According to r²SCAN, V_O–H complex near the a-Al2O3/a-In3GaZn2O8 interface (6.7 Å into the amorphous In3GaZn2O8 from interface 2) (remark: one site in one model; the passivant doesn't stay bonded at the defect; this method missed its lab check) has a r(O-H) at charge +3 of 1.006 Å, a harmonic O-H stretch wavenumber, charge state +3 of 2905 cm^-1, an anharmonic O-H stretch LVM frequency, charge state +3 of 2427 cm^-1, a harmonic O-D bond-stretching wavenumber, charge state q = +3 of 2115 cm^-1 and an anharmonic ν(O-D), q = +3 of 1873 cm^-1.